Calculated properties

With r2SCAN+rVV10, we obtain for the reaction O-SnI3* + H2O → O-SnI2(OH)* + HI (co-reactant's ligand exchange; following O-H* + SnI4 → O-SnI3* + HI; the grafted Sn is bonded to one O of the surface) on α-cristobalite SiO2(101) with 4.9 single silanols per nm² (1.63 nm² cell) a zero-point correction to the adsorption energy before reaction of 0.13 eV and a zero-point correction to the reaction energy (from the separated reactants to the separated products) of -0.06 eV.

Calculations on an In atom (bonded to 5 O; 3.75 Å from the defect) at interstitial H (charge +1; as a hydroxyl; nearest metals In at 2.6 Å, In at 2.7 Å, In at 2.7 Å, In at 2.9 Å and In at 2.9 Å) in amorphous form of In₂O₃ with HSE06 on r2SCAN geometries (remark: such values missed their lab check, which had only other elements; a learned potential made the glass) yield a quadrupole coupling C_Q of ¹¹⁵In of -251 MHz.

Calculations on an In atom (bonded to 6 O; 3.59 Å from the defect) at an O vacancy (charge 0; the missing O was bonded to 4 Zn; nearest metals Zn at 1.7 Å, Zn at 1.7 Å, Zn at 1.8 Å, Zn at 2.4 Å and Zn at 3.2 Å) in amorphous oxide of In and Zn in the atomic ratio 1:5 with r²SCAN (remark: not checked against measurements; a learned potential made the glass; with the core hole its sign may differ) yield an initial-state In 1s binding-energy shift (relative to its element's mean in the defect-free film) of -0.45 eV and an initial-state In 1s binding-energy shift (relative to the same atom without the defect) of 0.09 eV.

Calculations on a Zn atom (bonded to 4 O; to 5 O without the defect; 3.36 Å from the defect) at an O vacancy (charge +2; the missing O was bonded to 2 In and 1 Zn; nearest metals In at 2.1 Å, Zn at 2.2 Å, In at 2.3 Å, Zn at 2.6 Å and Zn at 3.2 Å) in amorphous oxide of In and Zn in the atomic ratio 1:2 with r²SCAN (remark: not checked against measurements; a learned potential made the glass; without the cell's charged background, about 0.2 eV higher per unit of positive charge; with the core hole its sign may differ) yield an initial-state Zn 1s binding-energy shift (relative to its element's mean in the defect-free film) of 0.15 eV and an initial-state Zn 1s binding-energy shift (relative to the same atom without the defect) of 0.17 eV.

With r²SCAN, we obtain for an O atom (bonded to 3 In and 1 Ga; 3.23 Å from the defect) at interstitial H (charge +1; as a hydroxyl; nearest metals In at 2.5 Å, In at 2.6 Å, Ga at 2.6 Å, In at 3.0 Å and In at 3.3 Å) in amorphous In-Ga oxide (In:Ga = 2:1) (remark: such values missed their lab check; a learned potential made the glass) a quadrupole coupling C_Q of ¹⁷O of 2.00 MHz and a field-gradient asymmetry η of 0.27.

Calculations on a hydrogen interstitial adjacent to a calcium-on-zirconium substitution in m-zirconia (charge 0, spin 1/2, about C1 symmetry, nucleus: Zr with 7 O at 2.07 to 2.23 Å, 3.56 Å from the atom with the most spin, mean of 2 alike) with PBEsol on HSE06 geometries (remark: this charge is never the stable one; the isotropic part is numerically unsure by about 3 MHz; the isotropic part lacks core polarization) yield an isotropic ⁹¹Zr hyperfine coupling a of 4.34 MHz.

With RPBE//rev-vdW-DF2, we obtain for the reaction Al(C2H5)(Cp)* → Al(C2H5)* + (Cp)* on Al-terminated D023-ZrAl3(110) (remark: this method puts whole depositions too far uphill) a reaction energy (each species adsorbed separately) of -0.47 eV.

With r2SCAN with half a core hole, we obtain for an O atom (neighbours Ga at 1.84 Å (which has 4 O), Zn at 1.88 Å (4 O), Zn at 1.91 Å (4 O)) in amorphous oxide of Ga and Zn in the atomic ratio 1:5 (defect-free quenched configuration #4, spectral broadening 1 eV, measured ZnO peak used as the energy calibration standard) (remark: not checked against measurements; a learned potential made the glass) a peak cross-section of the O K-edge absorption (the only peak) of 1.35 Mb.

With LAK + Landauer transport, we obtain for the P-decorated Σ5 (310)[001] symmetric tilt grain boundary in bcc W (interstitial solute, N/A = 1.26 nm⁻²) (remark: the same calculation in r2SCAN missed its lab check on pure metals' clean boundaries; may not be converged) a specific resistance added to the clean boundary's of 0.11 fΩ m², a specific resistance of 1.39 fΩ m², a mean electron reflection probability of 51.6 % and a Landauer conductance per area of 0.3706 ×10¹⁵ S/m².

Calculations on a phosphorus-on-silicon substitution adjacent to a magnesium-on-silicon substitution in beta-silicon nitride (charge +1, spin 1, about C1 symmetry, nucleus: Si with 4 N at 1.72 to 1.74 Å, 1.74 Å from the atom with the most spin) with DD-PBE0 on HSE06 geometries (remark: the isotropic part lacks core polarization) yield an isotropic ²⁹Si hyperfine coupling a of 15.1 MHz and an axial ²⁹Si hyperfine coupling b (A∥ = a + 2b) of -0.18 MHz.

With DD-PBE0 on HSE06 geometries, we obtain for a tungsten-on-hafnium substitution adjacent to an aluminum-on-zirconium substitution in ordered Hf₀.₅Zr₀.₅O₂ (space group Pc, No. 7) (polar orthorhombic phase, Hf and Zr in alternate (001) planes, charge -1, spin 1, about C1 symmetry, nucleus: Al with 6 O at 1.89 to 2.08 Å, part of the defect, 3.19 Å from the atom with the most spin) a quadrupole coupling eQVzz/h of ²⁷Al of 2.53 MHz and a net spin on the atom (in its Voronoi cell) of 0.005 electrons.

With r2SCAN+rVV10//rev-vdW-DF2, we obtain for the bond-breaking step H₂O₂* → OOH* + H* on oxygen-precovered molybdenum (110), 10.7 O nm⁻² (1.12 nm² surface supercell) (remark: the same calculation in rev-vdW-DF2 missed its lab check on clean surfaces' barriers; the layer rearranges into a lower form than its reference; a bond is so stretched that an adsorbate may be little more than its pieces; a pose with a barely broken bond is lower; includes a transfer of charge that depends on the cell, and is probably overstated; an adsorbed state may be short-lived; the layer has a lower arrangement that the search missed; only an estimate, as no saddle converged) a reverse activation barrier from the separately adsorbed products of 2.09 eV.

Calculations on cleavage along the (0001) plane of AlN (aluminum nitride) (space group P6₃mc, No. 186) (wurtzite, cleaved between planes 1.90 Å apart, Al-terminated on one face and N-terminated on the other) with r²SCAN yield a rigid separation energy (at a rigid opening of 1.4 Å) of 5.830 J/m², a rigid separation energy (at a rigid opening of 1.9 Å) of 7.057 J/m², a rigid separation energy (at a rigid opening of 2.6 Å) of 7.670 J/m² and a rigid separation energy (at a rigid opening of 3.6 Å) of 7.847 J/m².

Calculations on [Ca(C₂H₄NO₂)(OH)(H₂O)₅]⁰(aq) (capped trigonal prismatic, singlet, ligand bound by 1 carboxyl O; ligand, in any protonation state: glycinate) with ωB97M-V/SMD//B3LYP-D4 with no outer waters yield an intrinsic atomic orbital charge on Ca of 1.76 e, an intrinsic atomic orbital charge on the glycinate ligand of -0.77 e, an intrinsic atomic orbital charge on the hydroxide ligand of -0.82 e, a mean intrinsic atomic orbital charge per water ligand of -0.04 e and an intrinsic atomic orbital charge on the most positive H of 0.428 e.

Calculations on the reaction Rh(acac)(cod)* + O* → Rh(cod)* + CH3C(O)2CHC(CH3)O* on Rh(211) precovered with 7.9 O per nm² (1.78 nm² cell, acac: acetylacetonate, cod: 1,5-cyclooctadiene) with harmonic transition-state theory on optB88-vdW//rev-vdW-DF2 (remark: the same calculation in rev-vdW-DF2 missed its lab check on clean surfaces' barriers; the surface itself rearranges; the layer rearranges into a higher form than its reference, and a lower one may exist; only an estimate, as no saddle converged; may be too fast, as any rise to the separated fragments isn't counted) yield a log10 of the forward rate constant in s⁻¹ (200 °C, per site at unit coverages) of -5.5, a log10 of the forward rate constant in s⁻¹ (300 °C, per site at unit coverages) of -2.3 and a log10 of the forward rate constant in s⁻¹ (400 °C, per site at unit coverages) of 0.0.

With HISS, we obtain for In_i near the a-Al₂O₃/a-InGaZn₄O₇ interface (4.5 Å into the amorphous Al2O3 from interface 2, bonded to 6 O at charge +3, bonded to 1 Al + 1 O at charge +1) (remark: one site in one model; the same calculation in HSE06 missed its lab check) an effective correlation energy U (charge +2) of -1.12 eV.